First-principles data

ScTiS (P4/nmm) was studied in r²SCAN, where its elastic constant (C11) equals 169 GPa, its elastic constant (C12) equals 98.5 GPa, its elastic constant (C13) equals 48.9 GPa, its elastic constant (C33) equals 183 GPa, its elastic constant (C44) equals 67.0 GPa and its elastic constant (C66) equals 108 GPa.
Within r²SCAN, La5Ti2O12 (C2/m) is found to have an elastic constant (C44) of 39.9 GPa, an elastic constant (C55) of 53.8 GPa, an elastic constant (C66) of 51.4 GPa, an elastic constant (C15) of 6.9 GPa, an elastic constant (C25) of 7.1 GPa and an elastic constant (C35) of 3.6 GPa.